Computed values

With harmonic transition-state theory on RPBE//rev-vdW-DF2, we obtain for the reaction CNC* → CN* + C* on Ni(111) a log10 of the forward rate constant in s⁻¹ (200 °C) of 7.2, a log10 of the forward rate constant in s⁻¹ (300 °C) of 8.3, a log10 of the forward rate constant in s⁻¹ (400 °C) of 9.1 and a log10 of the backward rate constant in s⁻¹ (300 °C, per site at unit coverages) of 5.3. Calculations on the reaction O-[C3H9Si]* + GaCl3 → O-GaCl2* + [C3H9Si]Cl at a full inhibitor layer of (dimethylamino)trimethylsilane (bound by SiMe3(NMe2) + H* → SiC3H9* + C2H7N; 2.7 per nm²) on amorphous Al<sub>2</sub>O<sub>3</sub> film surface with an areal OH density of 7.2/nm² (A = 1.11 nm², P = 10 Pa) with transition-state theory on rev-vdW-DF2//r²SCAN+rVV10 (remark: not checked against measurements; one patch of a glass that a learned potential made; the slab has a lower form; with estimated vibrations) yield a log10 of the net rate per site in s⁻¹, ignoring competing reactions (150 °C) of -5.9, a log10 of the net rate per site in s⁻¹, ignoring competing reactions (250 °C) of -5.0 and a log10 of the net rate per site in s⁻¹, ignoring competing reactions (350 °C) of -4.3. Calculations on a pseudomorphic Nb film on Mo(100) (film thickness of 3 monolayers) with r²SCAN+rVV10 (remark: the slab's magnetism may be an artefact) yield a work function of 4.07 eV, a shortest distance from the first layer to substrate Mo of 2.79 Å, a Bader charge per atom of the first layer of 0.36 e, a magnitude of the top layer's Hirshfeld spin moment per atom of 0.00 μB and a top layer's d-band centre relative to the Fermi level of 0.65 eV. With HSE06 (partly with r²SCAN force constants) + T-matrix and Boltzmann transport, we obtain for F on the O site (F<sub>O</sub>) in monoclinic HfO<sub>2</sub> (single-mode relaxation-time approximation at 300 K, 1×10²⁰ defects per cm³ of charge +1 on 3-coordinated O sites, excluding scattering by free carriers) (remark: the same calculation in r2SCAN missed its lab check on dopants that give free carriers; the defect's scattering is probably a little low; the host's anharmonic force constants fit less well than usual) a phonon frequency (below which 50% of the heat is carried) of 2.3 THz and a phonon mean free path (below which 50% of the heat is carried) of 42 nm. Calculations on RuO4 adsorbed on a full inhibitor layer of acetic acid (bound by AcOH + NH2* → C2H3O2* + NH3; 4.3 per nm²) on a-Si<sub>3</sub>N<sub>4</sub> with 4.3 NH<sub>2</sub>/nm² and 4.3 NH/nm² (1.16 nm² surface unit cell) with r²SCAN+rVV10 (remark: not checked against measurements; one patch of a glass that a learned potential made; the slab has a lower form) yield a molecular adsorption energy (negative if bound) of -0.66 eV. With optB88-vdW//rev-vdW-DF2, we obtain for the reaction cyclo[CH2CH2CH2CH2CH]* → cyclo[CH2CH2CH2CHCH]* + H* on Si-terminated NiSi2(111) (remark: the same calculation in rev-vdW-DF2 missed its lab check) an activation barrier from the adsorbed reactant of 1.52 eV. Calculations on tricarbonyl(1,3-cyclohexadiene)ruthenium adsorbed on 4H-SiC(0001), with one OH on each top Si atom (coverage 1.02 per nm², intact) with HSE06-D3//r²SCAN+rVV10 (remark: not checked against measurements; an idealized termination) yield an adsorption energy (negative if bound) of -0.62 eV. Calculations on a (101)-oriented TiO<sub>2</sub>/SnO<sub>2</sub> superlattice in the rutile structure (repeated bilayer of 2 and 1 cation planes, free of stress, P21/c structure, ideal rutile basis, constant-strain monodomain values at 0 K) with r²SCAN+rVV10 with PBEsol's Born charges and ε∞ (remark: this method missed its lab check; the rutile cell can't hold a distortion that may lower it; undoped rutile TiO2 comes out much too soft) yield a lowest principal static permittivity of 30.6, a middle principal static permittivity of 39.7 and a highest principal static permittivity of 51.8. Calculations on SiMe3(NEt2) adsorbed on Ru(0001), with a quarter layer of O in hcp hollows (2×2) (intact molecule, surface coverage 0.99 nm^-2) with r²SCAN+rVV10 yield a net Bader charge on the adsorbate of 0.13 e and a work function change on adsorption of -1.16 eV. Calculations on the gas-phase dissociation InH2(hmds)⁻ → InH(hmds) + H⁻ (hmds: bis(trimethylsilyl)amido) with ωB97M-V//ωB97X-D3(BJ) (remark: not checked against measurements) yield a dissociation energy at 0 K of 3.10 eV. With LAK on r²SCAN geometries, we obtain for an In atom (bonded to 6 O; to 7 O without the defect; 3.26 Å from the defect) at interstitial H (charge +1; as a hydroxyl; nearest metals Ga at 2.3 Å, Ga at 2.5 Å, Zn at 2.7 Å, Ga at 3.3 Å and In at 3.3 Å) in non-crystalline In–Ga–Zn oxide with [In]:[Ga]:[Zn] = 2:1:2 (remark: such values missed their lab check, which had only other elements; a learned potential made the glass; includes a lasting rearrangement of the glass; the sign means little, as η is near 1) a quadrupole coupling C_Q of ¹¹⁵In of 130 MHz. With r²SCAN-D4/SMD//B3LYP-D4, we obtain for the H3PO4-induced splitting of the Si–N bond in a water-solvated silicon nitride cluster (Si(NH2)3-NHSi(OH)3) (extra explicit waters: 3, etchant: 1 M, mechanism: associative) (remark: this method missed its lab check; in ωB97M-V/SMD it lies below a neighboring minimum, so is no barrier from that side) a Gibbs energy of the third transition state relative to the separated reactants (H transfer, 25 °C) of -66.1 kJ/mol. With r²SCAN+rVV10, we obtain for one Li atom on free-standing monolayer 1H-WSe2 with two Se vacancies, one in each face and as close as they can be (where it lands) (remark: this method missed its lab check) a distance from the sheet's mid-plane of 2.46 Å. Calculations on a Si3≡C• dangling bond near the SiO<sub>2</sub>/4H-SiC(1-100) interface (1.4 Å from interface 2, 4H-SiC side) with HISS (remark: one site in one model; one charge is only metastable; the same calculation in HSE06 failed its lab check) yield a transition level above valence band of 4H-SiC (+1/0) of -0.13 eV. With ωB97X-D3(BJ), we obtain for gaseous SO2Br2⁺ (doublet, cation of: dibromodioxosulfur) a S-O distance (center to ligand) of 1.404 Å, a S-Br distance (center to ligand) of 2.233 Å, a Br-S-Br angle of 79 degrees, a Br-S-O angle of 110 degrees and a O-S-O angle of 128 degrees. Calculations on an O atom (bonded to 1 Ga and 3 Zn; 2.47 Å from the defect) at an O vacancy holding one H (charge -1; as H on metal; the missing O was bonded to 1 Ga and 3 Zn; nearest metals Zn at 1.4 Å, Zn at 1.4 Å, Zn at 1.6 Å, Zn at 3.4 Å and Zn at 3.4 Å) in amorphous In-Ga-Zn oxide (In:Ga:Zn = 1:3:6) with LAK on r²SCAN geometries (remark: such values missed their lab check; a learned potential made the glass; metals trap two of the electrons, and in HSE06 such forms are almost never as stable as charge +1; the sign means little, as η is near 1) yield a quadrupole coupling C_Q of ¹⁷O of 3.77 MHz. Calculations on an interstitial F atom (F<sub>i</sub>) in TaSi<sub>2</sub> (P6<sub>2</sub>22, hexagonal) (in equilibrium with HF and H<sub>2</sub> at 1 bar each, compound phases excluded) with r²SCAN (remark: not checked against measurements) yield a log10 of the solubility in F atoms per host atom (100 °C) of -54.5, a log10 of the solubility in F atoms per host atom (400 °C) of -32.3 and a log10 of the solubility in F atoms per host atom (800 °C) of -21.8. With r²SCAN ΔSCF, we obtain for an In atom (with a share of the trapped electrons; neighbours O at 2.15, 2.17, 2.24, 2.24 and 2.62 Å; nearest metal In at 2.76 Å; 2.96 Å from the defect) at interstitial H (charge -1; as a hydroxyl; nearest metals In at 2.5 Å, In at 2.6 Å, In at 2.6 Å, In at 2.7 Å and In at 3.0 Å) in amorphous InZnO_x (In/Zn = 5/1) (remark: not checked against measurements; a learned potential made the glass; it may ionize in a larger cell; metals trap two of the electrons, and in HSE06 such forms are almost never as stable as charge +1; includes a lasting rearrangement of the glass; without the cell's charged background, about 0.2 eV higher per unit of positive charge) a core-level In 3d binding-energy shift (relative to its element's mean in the defect-free film) of -0.25 eV. With PBE0-D3(BJ)//ωB97X-D3(BJ), we obtain for the gas-phase dissociative ionization e⁻ + AsMe2(NCO) → AsMe2⁺ + NCO + 2 e⁻ (remark: not checked against measurements) a thermochemical threshold energy at 0 K of 11.34 eV. With r²SCAN, we obtain for polar orthorhombic (Pca2_1) Hf<sub>0.5</sub>Zr<sub>0.5</sub>O<sub>2</sub>, Al on 6.25% of cation sites, Ga on 6.25% of cation sites, compensating O vacancies on 3.12% of O sites (zero external stress, one Hf<sub>14</sub>Zr<sub>14</sub>Al<sub>2</sub>Ga<sub>2</sub>O<sub>62</sub> SQS supercell, one domain, index 1 for the long axis and 3 for the polar axis, pointing along P relative to fluorite) (remark: not checked against measurements; the polar phase is strongly distorted) a piezoelectric constant e33 of -1.35 C/m², a piezoelectric constant e31 of -1.58 C/m², a piezoelectric constant e32 of -1.39 C/m², a piezoelectric constant e15 of -0.21 C/m² and a piezoelectric constant e24 of 0.64 C/m². With ωB97M-V//ωB97X-D3(BJ), we obtain for the gas-phase dissociation Rh(hfac)(C2H4)2⁻ → Rh(C2H4)2⁻ + hfac (hfac: hexafluoroacetylacetonato) (remark: not checked against measurements) a dissociation energy at 0 K of 4.62 eV. With RPBE//r²SCAN+rVV10, we obtain for the removal of one surface atom as H2O(g) on hydroxylated β-Ga2O3(010), with 5.8 terminal OH and 5.8 bridging OH per nm², after adsorbing 1.5 HCl per nm² (1.37 nm² cell) (remark: not checked against measurements; an upper bound) a removal energy (at the easiest site found, with any ligands taken from the surface) of 0.29 eV. With RPBE, we obtain for H<sub>i</sub> diffusion in rock-salt TaC (Fm-3m, cubic) (path: the lowest for long-range travel) (remark: not checked against measurements) an isotropic principal value of the saddle's elastic dipole less the ground state's orientation average (positive if it expands the crystal) of -1.7 eV. Calculations on SiClF<sub>3</sub>* → SiClF<sub>2</sub>* + F* on the Si-terminated NbSi<sub>2</sub>(10-12) surface with harmonic transition-state theory on r²SCAN+rVV10//rev-vdW-DF2 (remark: the same calculation in rev-vdW-DF2 missed its lab check on barriers) yield a log10 of the forward rate constant in s⁻¹ (200 °C) of 4.2, a log10 of the forward rate constant in s⁻¹ (300 °C) of 5.5, a log10 of the forward rate constant in s⁻¹ (400 °C) of 6.4, a log10 of the backward rate constant in s⁻¹ (300 °C, per site at unit coverages) of 3.0 and a log10 of the reaction probability per collision from the gas (300 °C) of -7.8.